{"formula": "MgCd3SSe3", "sg": "P3m1", "case": "-1.5% biaxial strain in the (0001) plane", "xc": "HSE", "calculated E_gap [eV]": 1.97}